Computed values

compound & case & theory & lattice constant a [Å] & mean distance from the doped site to its 12 nearest neighbours [Å] & change in volume per atom [%] \\
\hline
Cu3Au-type CrPt₃ & substitutional lithium impurity at the chromium site (Li(Cr)), sublattice concentration 1/8 & r2SCAN meta-GGA & 3.889 & 2.748 & -0.380 \\